Computed values

[r2SCAN on HSE06 geometries] m-HfO₂, W_Hf-Hᵢ pair, charge -1, spin 1, about C1 symmetry, nucleus: O with 3 Hf at 2.15 to 2.19 Å and 1 W at 2.28 Å, 2.28 Å from the atom with the most spin: electric quadrupole interaction constant eQV_zz/h of O-17 = -0.52 MHz, spin density integrated over the atom's Voronoi cell = 0.060 electrons